Computed values

K3AgMn2Br8 [P-3m1] by r²SCAN+U+rVV10 -> electron density-of-states effective mass 0.46 m0, N_c at 300 K 7.8e+18 cm^-3, separation between the lowest conduction band and the next one of the same spin 0.64 eV, hole eff. mass 1.9 m0, m_h* (DOS) 3.5 m0, effective DOS N_v (T = 300 K) 1.7e+20 cm^-3
AgInAlSe4 [I-4] by r²SCAN+rVV10 -> Bader partial charge averaged over Ag sites 0.34 e, Bader partial charge averaged over In sites 1.11 e, Bader partial charge averaged over Al sites 2.20 e, Bader partial charge averaged over Se sites -0.91 e